Calculated properties

rev-vdW-DF2//r2SCAN+rVV10 run on amorphous Al2O3 with 7.2 OH per nm², reaction SiMe2(C2H4CF3)(NMe2) → SiMe2(C2H4CF3)* + NMe2* (SiMe2(C2H4CF3)(NMe2) = (dimethylamino)dimethyl(3,3,3-trifluoropropyl)silane), 1.11 nm² cell (remark: not checked against measurements; one patch of a glass that a learned potential made; other bonds change too; the slab has a lower form) finished: ΔE_rxn (separated reactants → adsorbed products) = 0.21 eV
DD-r2SCAN run on zinc-blende SiGe (space group F-43m), B on Ge's site next to interstitial H, an ordered alloy, in its lowest form at each charge (remark: not checked against measurements) finished: relaxation volume in charge state 0 = -9.7 Å3, formation energy sensitivity to equibiaxial tensile strain in the (001) plane for the defect with charge 0, ∂E_form/∂ε = 68 meV/%, strain derivative of the defect formation energy for uniaxial stress along [110] (tensile strain positive), charge state 0, minimum over defect orientations = 11 meV/%, maximum ∂E_form/∂ε over orientations, uniaxial tension along [110] with lateral relaxation, charge state 0 = 54 meV/%
B2GP-PLYP-D3(BJ)//ωB97X-D3(BJ) run on gas-phase dissociative ionization e⁻ + B(OMe) → B⁺ + OCH3 + 2 e⁻ (remark: not checked against measurements) finished: thermochemical threshold Eth(0 K) = 14.68 eV
r2SCAN+rVV10 run on a free-standing (001) film of 6 cation layers cut from tetragonal (P42/nmc) ZrO2, indexed on a 3.6 × 3.6 × 5.2 Å cell, 2×1 cell, bare (remark: the same calculation in HSE06 missed its lab check; the k-mesh can miss a band edge) finished: average bulk-referenced IP of the two surfaces = 8.11 eV
rev-vdW-DF2 run on Rh(cyclo[CH2CHCHCHCHCH])(EtCp) adsorbed on Rh(111) (remark: this method missed its lab check) finished: formation energy E_f with respect to solid rhodium and gaseous CH4 and H2 = 10.48 eV
rev-vdW-DF2 run on breakup of surface-bound SiFN(CH3)2 into surface-bound SiN(CH3)2 and F fragments on (021)-oriented, Si-terminated C49 TiSi2 (crystal axes chosen so that a < c < b) (remark: not checked against measurements) finished: reaction energy for separately adsorbed reactants and products = -0.07 eV
HSE06 on r2SCAN geometries run on amorphous indium zinc oxide with an atomic In:Zn ratio of 1:2, Zn atom (bonded to 4 O at 1.91 to 2.08 Å) (the lower in coupling of 2 such), pristine, quenched model 2 (remark: such values missed their lab check; a learned potential made the glass) finished: ⁶⁷Zn quadrupole coupling C_Q (eQV_zz/h) = -24.2 MHz
PW6B95-D3(BJ)//ωB97X-D3(BJ) run on the gas-phase reaction MoO2Br2 + Si(O)(OSiH3)2 → MoO2(OSiBr(OSiH3)2)Br, second reactant: a molecular model of a silanone, which is an Si=O; surface modeled: silica (remark: not checked against measurements) finished: reaction enthalpy ΔHr (298 K) = -267.9 kJ mol⁻¹